We ran r2SCAN with HSE06 band edges on an oxygen vacancy in post-perovskite magnesium metagermanate (Cmcm, #63) (site 8f at 0 0.37 0.56) (remark: further charges may be stable) and found that its transition level above valence band (+2/0) is 2.99 eV, its transition level below conduction band (+2/0) is 1.74 eV, its transition level above valence band (0/-2) is 4.54 eV and its transition level below conduction band (0/-2) is 0.19 eV.